DFT results

DFT-PBEsol predicts that BaCa₂S₃ [P-3m1] has a softest optical mode frequency at q = 0 (negative if unstable) of 86.93 cm^-1, an average ε_∞ of 5.284, a directionally averaged long-wavelength refractive index of 2.299 and an extraordinary minus ordinary refractive index of 0.024.
DFT-PBEsol gives CoNiW₂As₄ [P-3m1] (cell parameters taken from CoNiW₂P₄) a softest optical mode frequency at q = 0 (negative if unstable) of 111.7 cm^-1.
DFT-PBEsol predicts that Li₂BaCaBi₂ [P-3m1] has a softest optical mode frequency at q = 0 (negative if unstable) of 61.38 cm^-1, an isotropic average of the lattice thermal conductivity tensor at 300 K of 2.227 W/(m·K), a lattice thermal conductivity perpendicular to the c axis at 300 K of 2.490 W/(m·K), a lattice thermal conductivity in the c direction at 300 K of 1.701 W/(m·K) and an average lattice thermal conductivity of the isotopically pure crystal at 300 K of 2.240 W/(m·K).
CHGNet 0.3.0 (machine-learned potential) predicts that Pb₃SnSe₄ [R-3m] (biaxial ε_∥ = -2%, (0001) plane) has a softest optical mode frequency at q = 0 (negative if unstable) of 17.59 cm^-1.
DFT-r2SCAN predicts that BaNiBr6 [R-3m] has a softest optical mode frequency at q = 0 (negative if unstable) of -28.49 cm^-1.
DFT-r2SCAN predicts that MgHg₂ZnSe₄ [R3m] has a softest optical mode frequency at q = 0 (negative if unstable) of 19.55 cm^-1.
DFT-HSE06 predicts that In₂AlAs₂Sb [P3m1] has a softest optical mode frequency at q = 0 (negative if unstable) of 38.69 cm^-1.
DFT-PBEsol predicts that La₃RhAl₃Ge₂ [P-62m] has a softest optical mode frequency at q = 0 (negative if unstable) of 87.09 cm^-1, a phonon resistivity ρ_ph perpendicular to c at T = 300 K of 61.50 μΩ-cm, a c-axis electron-phonon resistivity at 300 K of 42.15 μΩ-cm, an electron-phonon coupling parameter of 0.279 and an electron mean free path at 300 K of 6.306 nm.
DFT-PBEsol predicts that Sc₄Au₃Al [R-3m] (at 3 GPa) has a softest optical mode frequency at q = 0 (negative if unstable) of 37.88 cm^-1.
DFT-PBEsol gives LaCoPoO₆ [P312] (biaxial ε_∥ = +1.5%, (0001) plane) a softest optical mode frequency at q = 0 (negative if unstable) of 106.9 cm^-1.
EAM (force field) predicts that AgAl₇ [P4/mmm] has a softest optical mode frequency at q = 0 (negative if unstable) of 95.89 cm^-1.
DFT-PBEsol predicts that Au6LiAg [Cmmm] (-0.75% uniaxial strain along [010]) has a softest optical mode frequency at q = 0 (negative if unstable) of 54.26 cm^-1.
DFT-PBEsol predicts that AlB₄N₃P₂ [Cm] has a softest optical mode frequency at q = 0 (negative if unstable) of 101.0 cm^-1.
DFT-HSE06 gives Ta₂Co [I4/mcm] (biaxial ε_∥ = +1%, (110) plane) a softest optical mode frequency at q = 0 (negative if unstable) of 73.37 cm^-1.
DFT-PBEsol gives MgHgC₄N₄S₄ [I-4] (cell parameters taken from CdHgC₄N₄S₄) a softest optical mode frequency at q = 0 (negative if unstable) of 35.67 cm^-1, an average ε_∞ of 3.249, a directionally averaged long-wavelength refractive index of 1.802 and an extraordinary minus ordinary refractive index of -0.149.
DFT-PBEsol predicts that SrRhSn [P4/nmm] ([110] axis strained uniaxially by +3%) has a softest optical mode frequency at q = 0 (negative if unstable) of 71.37 cm^-1.
PET-OMAD-S (machine-learned potential) gives Ga₇P₃Bi₂Sb₂ [R3m] a softest optical mode frequency at q = 0 (negative if unstable) of 22.07 cm^-1.
DFT-PBEsol predicts that TiAu2 [I4/mmm] (+2.4% biaxial strain in the (100) plane) has a softest optical mode frequency at q = 0 (negative if unstable) of 114.0 cm^-1.
PET-MAD-S 1.6 (machine-learned potential) predicts that FeRu₃Ga₁₂ [Amm2] (under biaxial strain of +3.6% in the (001) plane, other dimensions fixed) has a softest optical mode frequency at q = 0 (negative if unstable) of 54.41 cm^-1.
PET-MAD-S 1.6+D3(BJ) (machine-learned potential) gives Ba₄AsSe₂I [P2/m] a softest optical mode frequency at q = 0 (negative if unstable) of 42.50 cm^-1.
PET-MAD-S 1.6 (machine-learned potential) predicts that Ti₂MoAlN₂ [Imm2] has a softest optical mode frequency at q = 0 (negative if unstable) of 172.2 cm^-1.
PET-MAD-S 1.6 (machine-learned potential) predicts that SrHgIn₂Ge [I4mm] (biaxial ε_∥ = -0.8%, (110) plane) has a softest optical mode frequency at q = 0 (negative if unstable) of 30.76 cm^-1.
DFT-PBEsol predicts that K₂VI₃F [Immm] has a softest optical mode frequency at q = 0 (negative if unstable) of 34.17 cm^-1.
vdW-DF-C09 gives 1T-palladium diselenide [P-3m1] (at 2 GPa) a softest optical mode frequency at q = 0 (negative if unstable) of 123.6 cm^-1.
DFT-PBEsol predicts that InAl4Sb5 [I-4m2] (-2.4% biaxial strain in the (001) plane, other dimensions held) has a softest optical mode frequency at q = 0 (negative if unstable) of 34.25 cm^-1.
PET-OMat-S+D3(BJ) (machine-learned potential) predicts that ordered As₂Se₁.₅Te₁.₅ [Cm] has a softest optical mode frequency at q = 0 (negative if unstable) of 36.74 cm^-1.
DFT-HSE06 gives HfPt₂Au [I4/mmm] a softest optical mode frequency at q = 0 (negative if unstable) of 110.3 cm^-1.
DFT-PBEsol gives Sn₇C [Pm] (under +1.8% shear between [001] and [010]) a softest optical mode frequency at q = 0 (negative if unstable) of 18.07 cm^-1.
DFT-r2SCAN predicts that Ru₃Al [Fm-3m] (cell parameters taken from Fe₃Al) has a softest optical mode frequency at q = 0 (negative if unstable) of 276.6 cm^-1.
DFT (LDA) gives rutile ruthenium dioxide a softest optical mode frequency at q = 0 (negative if unstable) of 177.9 cm^-1.
PET-OMat-S+D3(BJ) (machine-learned potential) gives CuGa₃As₂Te₂ [P-4m2] (under biaxial strain of +1% in the (110) plane, other dimensions fixed) a softest optical mode frequency at q = 0 (negative if unstable) of 49.79 cm^-1.
DFT-PBEsol predicts that In₂GaP₂As [P3m1] has a softest optical mode frequency at q = 0 (negative if unstable) of 44.39 cm^-1, an isotropic average of the lattice thermal conductivity tensor at 300 K of 19.98 W/(m·K), a lattice thermal conductivity perpendicular to the c axis at 300 K of 20.07 W/(m·K), a lattice thermal conductivity in the c direction at 300 K of 19.81 W/(m·K) and an average lattice thermal conductivity of the isotopically pure crystal at 300 K of 20.11 W/(m·K).